DFT results

Crystal & System & Functional & Remark & Result \\
\hline
isolated neutral Mo–Pd atom pair & lowest electronic state found, relative to the separate atoms & scalar-relativistic CCSD(T) & not checked against measurements & potential energy of interaction with the atoms 1 Å apart 193.9 eV; potential energy of interaction with the atoms 1.1 Å apart 119.1 eV; potential energy of interaction with the atoms 1.2 Å apart 73.54 eV; potential energy of interaction with the atoms 1.3 Å apart 45.15 eV; potential energy of interaction with the atoms 1.4 Å apart 27.47 eV; potential energy of interaction with the atoms 1.5 Å apart 16.54 eV \\
isolated neutral Cr–Pt atom pair & lowest electronic state found, relative to the separate atoms & scalar-relativistic LDA & not checked against measurements & potential energy of interaction with the atoms 0.3 Å apart 10319.0 eV; potential energy of interaction with the atoms 0.35 Å apart 6863.2 eV; potential energy of interaction with the atoms 0.4 Å apart 4665.0 eV; potential energy of interaction with the atoms 0.45 Å apart 3266.1 eV; potential energy of interaction with the atoms 0.5 Å apart 2352.4 eV; potential energy of interaction with the atoms 0.6 Å apart 1284.9 eV \\
isolated neutral Cu–Zr atom pair & lowest electronic state found, relative to the separate atoms & scalar-relativistic r²SCAN & not checked against measurements & potential energy of interaction with the atoms 0.6 Å apart 1020.3 eV; potential energy of interaction with the atoms 0.7 Å apart 551.8 eV; potential energy of interaction with the atoms 0.8 Å apart 312.5 eV \\
an isolated pair of neutral Zn and Pt atoms & lowest electronic state found, relative to the separate atoms & scalar-relativistic MP2 & not checked against measurements; lacks spin-orbit coupling, which matters here & potential energy of interaction with the atoms 1 Å apart 175.3 eV; potential energy of interaction with the atoms 1.1 Å apart 109.9 eV; potential energy of interaction with the atoms 1.2 Å apart 69.12 eV; potential energy of interaction with the atoms 1.3 Å apart 42.59 eV; potential energy of interaction with the atoms 1.4 Å apart 25.95 eV; potential energy of interaction with the atoms 1.5 Å apart 15.17 eV \\
isolated neutral In–I atom pair & lowest electronic state found, relative to the separate atoms & scalar-relativistic LDA & not checked against measurements & potential energy of interaction with the atoms 0.8 Å apart 732.4 eV; potential energy of interaction with the atoms 0.9 Å apart 466.4 eV; potential energy of interaction with the atoms 1 Å apart 294.9 eV; potential energy of interaction with the atoms 1.1 Å apart 187.7 eV; potential energy of interaction with the atoms 1.2 Å apart 121.1 eV; potential energy of interaction with the atoms 1.3 Å apart 79.14 eV \\
isolated neutral Cs–Lu atom pair & lowest electronic state found, relative to the separate atoms & scalar-relativistic ωB97M-V & not checked against measurements & potential energy of interaction with the atoms 0.9 Å apart 469.1 eV; potential energy of interaction with the atoms 1 Å apart 304.2 eV; potential energy of interaction with the atoms 1.1 Å apart 201.9 eV; potential energy of interaction with the atoms 1.2 Å apart 136.8 eV; potential energy of interaction with the atoms 1.3 Å apart 94.94 eV; potential energy of interaction with the atoms 1.4 Å apart 66.00 eV \\
isolated neutral Ni–Pb atom pair & lowest electronic state found, relative to the separate atoms & scalar-relativistic CCSD(T) & not checked against measurements; lacks spin-orbit coupling, which matters here; less sure, as one determinant describes the pair poorly & potential energy of interaction with the atoms 1.2 Å apart 77.27 eV; potential energy of interaction with the atoms 1.3 Å apart 48.92 eV; potential energy of interaction with the atoms 1.4 Å apart 31.19 eV; potential energy of interaction with the atoms 2.2 Å apart -1.686 eV \\
an isolated pair of neutral Mn and Cd atoms & lowest electronic state found, relative to the separate atoms & scalar-relativistic CCSD(T) & not checked against measurements & potential energy of interaction with the atoms 1.4 Å apart 30.91 eV; potential energy of interaction with the atoms 1.5 Å apart 21.33 eV; potential energy of interaction with the atoms 1.6 Å apart 14.78 eV; potential energy of interaction with the atoms 1.8 Å apart 7.439 eV; potential energy of interaction with the atoms 2 Å apart 3.707 eV; potential energy of interaction with the atoms 2.2 Å apart 1.868 eV \\